Calculated properties

At the r²SCAN ΔSCF level, a Sb-for-Ga substitution in zinc-blende GaAs (charge +2, atom: As with 3 Ga at 2.50 Å and 1 Sb at 2.62 Å, 2.6 Å from the defect) (remark: such values missed their lab check; one k-point can split like atoms by about 0.3 eV) shows an EB(As 3d) − EB(As 3d, perfect crystal) of 1.00 eV, an initial-state contribution to the As 3d core-level shift relative to the perfect crystal of 1.12 eV and a screening contribution to the As 3d binding-energy shift with respect to the pristine crystal of -0.12 eV.